LDA predicts that layered hexagonal (held flat) AlN with Ca on 8.33% of the cation sites and Zr on 8.33% of the cation sites (clamped to the wurtzite phase's (0001) plane at +2% biaxial strain, one quasi-random Al40Ca4Zr4N48 cell) (remark: not checked against measurements) has an a lattice parameter of 3.253 Å and a lattice constant c of 4.394 Å.

DD-PBE0 on HSE06 geometries gives the Zr–Ge complex (Zr_Al–Ge_Al) in alpha-alumina (charge -1, spin 1/2, about C3 symmetry, nucleus: Al with 6 O at 1.79 to 1.99 Å, 2.99 Å from the atom with the most spin, mean of 3 alike) a ²⁷Al quadrupolar coupling constant of -4.67 MHz and a Voronoi spin population of the atom of 0.001 electrons.

PBEsol on rescaled r2SCAN geometries gives an extra C atom in amorphous W2C (in one cell, at the most stable site, with nearby atoms W 2.03, W 2.07, W 2.09, W 2.12, W 2.18 Å away, without zero-point energy) (remark: not checked against measurements; a learned potential made the glass) a ΔE_sol per atom at the most stable site, referenced to diamond of -0.37 eV.

PBEsol on rescaled r2SCAN geometries predicts that S trapped at a vacancy in Ru (P63/mmc) (S next to 9 Ru, including the vacancy's formation, S taken from H2S with release of H2) (remark: not checked against measurements) has a solution energy E_sol excluding zero-point energy of 1.82 eV and an impurity solution energy after r2SCAN zero-point correction of 1.72 eV.